Calculated properties

formula, method, remark, result
film of ZnTe(110) (F-43m) on RbDyO2(10-14) (R-3m), r2SCAN+rVV10, -, W_sep 0.46 J/m2; shortest film–substrate distance 1.90 Å; interfacial dipole 1.82 eV
film of MoP(10-11) (P-6m2) on LaOS(111) (Cmce), r2SCAN+rVV10, this method failed a lab check: work of separation, W_sep 1.52 J/m2
Fm-3m CaS(100) on F-43m AlP(110), r2SCAN+rVV10, -, W_sep 0.41 J/m2; shortest film–substrate distance 2.39 Å; interfacial dipole -1.30 eV
film of Cu3Al(021) (Pmmn) on InSe(0001) (P-6m2), r2SCAN+rVV10, this method failed a lab check: work of separation, W_sep 0.45 J/m2
film of GaP(110) (F-43m) on SiC(110) (F-43m), r2SCAN+rVV10, -, W_sep 2.42 J/m2; shortest film–substrate distance 1.89 Å; interfacial dipole -0.26 eV
Fm-3m ThGe(100) on I-42d AgInSe2(110), r2SCAN+rVV10, this method failed a lab check: work of separation, W_sep 1.23 J/m2
film of AlInAs2(100) (P-4m2) [zincblende (110)] on ZnSe(110) (F-43m), r2SCAN+rVV10, -, W_sep 1.46 J/m2; shortest cross-interface distance d_min 2.39 Å; interfacial dipole 0.10 eV
film of NbSb2(001) (C2/m) on Sr3Ti2O7(001) (I4/mmm), r2SCAN+rVV10, this method failed a lab check: work of separation, W_sep 1.19 J/m2
film of TaC(100) (Fm-3m) on Cs2TeBr6(100) (Fm-3m), r2SCAN+rVV10, this method failed a lab check: work of separation, W_sep 0.27 J/m2
Cu3Au(111) on CoSi(110) (FeSi structure), r2SCAN+rVV10, -, W_sep 2.76 J/m2; adhesion work (no more than twice the surface energy of the metal) 2.76 J/m2; film–substrate separation 1.61 Å
film of Co2MnAl(100) (Fm-3m) on InTe(100) (Fm-3m), r2SCAN+rVV10, -, W_sep 2.09 J/m2; shortest film–substrate distance 2.40 Å; ΔΦ (Co2MnAl relative to InTe) -0.04 eV
F-43m ZnTe(110) on F-43m AlSb(110), r2SCAN+rVV10, -, W_sep 1.18 J/m2; shortest cross-interface distance d_min 2.60 Å; interfacial dipole -0.07 eV
Ag(111)/rutile-type RuO2(110) interface, r2SCAN+rVV10, -, W_sep 1.48 J/m2; adhesion work (no more than twice the surface energy of the metal) 1.48 J/m2; wetting angle θ 79 deg; film–substrate separation 1.65 Å
In(101) on Si-ended RuSi(111) (caesium chloride structure), r2SCAN+rVV10, -, W_sep 1.51 J/m2; adhesion work (no more than twice the surface energy of the metal) 1.03 J/m2; wetting angle θ 0 deg; film–substrate separation 2.25 Å
film of CaGeN2(101) (I-42d) on TlI(010) (Cmcm), r2SCAN+rVV10, -, W_sep 0.86 J/m2; shortest film–substrate distance 2.42 Å; interfacial dipole -1.85 eV
film of LiNbO2(0001) (P63/mmc) on Al4C3(0001) (R-3m), r2SCAN+rVV10, -, W_sep 0.69 J/m2; shortest film–substrate distance 2.31 Å; interfacial dipole -0.84 eV